DFT-r2SCAN predicts that AcCuLaO4 [I4mm, no. 107] has an average electron effective mass of 1.60 m₀. DFT-r2SCAN gives CsF4 [P21/c, no. 14] an average electron effective mass of 23.00 m₀. DFT-r2SCAN predicts that K2LiNpS4 [P2/m, no. 10] has an average electron effective mass of 9.80 m₀. DFT-r2SCAN gives KO5PSn [Pna21, no. 33] an average electron effective mass of 0.48 m₀. DFT-r2SCAN gives N2Na2Si [Pbcn, no. 60] an average electron effective mass of 0.39 m₀. r2SCAN+U+rVV10 gives Br8Co2Cs3Li [P-3m1, no. 164] an average electron effective mass of 22.00 m₀. r2SCAN+rVV10 gives Ag2Cs2Se4Th [C2/m, no. 12] an average electron effective mass of 0.72 m₀. r2SCAN+rVV10 gives AsIRa2 [R-3m, no. 166] an average electron effective mass of 0.46 m₀. r2SCAN+U gives NiO4V [Imma, no. 74] an average electron effective mass of 2.70 m₀. r2SCAN+rVV10 predicts that Cl4ORbTa [C2, no. 5] has an average electron effective mass of 2.00 m₀. DFT-r2SCAN predicts that HgO4PbRb2 [C2, no. 5] has an average electron effective mass of 0.62 m₀. r2SCAN+rVV10 gives C14H20CoCuN4O12 [P-1, no. 2] an average electron effective mass of 5.90 m₀. DFT-r2SCAN gives OS2Sr3 [P-3m1, no. 164] an average electron effective mass of 0.46 m₀. DFT-r2SCAN predicts that F9HgK3Zn2 [P-3m1, no. 164] has an average electron effective mass of 0.54 m₀. r2SCAN+U+rVV10 gives V3TeI4Cl3 [Cm] an average electron effective mass of 4.10 m₀. r2SCAN+rVV10 predicts that BrCdCu2I3 [Cm, no. 8] has an average electron effective mass of 0.26 m₀.